Calculated properties

rhombohedral CdB2PbO6 [R-3], ε_biax = +2.4% in the (10-10) plane | M06-SX | calculated band gap 3.1 eV
rhombohedral Nb2Ti2C3 [R3m], lattice fixed to that of Nb2V2C3 | DFT-PBEsol | calculated band gap 0.0 eV
ZrNb5C6 [P4/mmm] | hybrid DFT (HSE06) | calculated band gap 0.0 eV
orthorhombic Be2Cd3STe4 [Imm2], 8 GPa | WC | calculated band gap 1.1 eV
orthorhombic PbO [Imm2], ε_biax = +1.6% in the (001) plane | hybrid DFT (HSE06) | calculated band gap 2.0 eV [measured: unstrained PbO (litharge (α, tetragonal), P4/nmm): band gap 1.9 eV]
monoclinic NbP2 [C2/m], +2.4% uniaxial deformation along [010] | hybrid DFT (HSE06) | calculated band gap 0.0 eV
trigonal Rh2In3 [P-3m1], -0.8% uniaxial deformation along [0001] | hybrid DFT (HSE06) | calculated band gap 0.0 eV
monoclinic TiPtSSe3 [Pm], ε_biax = +1.5% in the (100) plane, all other strains zero | HSE06+D3(BJ) | calculated band gap 0.3 eV
SrCu2Te2 [I4/mmm], -2.4% uniaxial strain along [100] | HSE12s+SOC | calculated band gap 1.0 eV
orthorhombic GaAl3N3P [Amm2], uniaxial strain ∥ [010]: -1.5%, transverse dimensions constant | hybrid DFT (HSE06) | calculated band gap 0.5 eV
rhombohedral Nb2Mn3Ge [R-3m] | hybrid DFT (HSE06) | calculated band gap 0.0 eV
orthorhombic MoAgCu2 [Pmm2] | DFT (r2SCAN) | calculated band gap 0.0 eV